DFT results

Compound; Symmetry; System; Functional; Result
Cd4TeSe2S; I-42m; substitutional vanadium impurity at the Cd site; DFT-HSE06; "ε(+1/0) − E_v 1.11 eV; E_c − ε(+1/0) 0.45 eV"
SrZr4(PO4)6; R-3; O vacancy (V_O), Wyckoff position 18f (0.0, 0.18, 0.09); r2SCAN with HSE06 band edges; "ε(+2/0) − E_v 3.19 eV; E_c − ε(+2/0) 3.23 eV; ε(0/-1) − E_v 5.65 eV; E_c − ε(0/-1) 0.76 eV"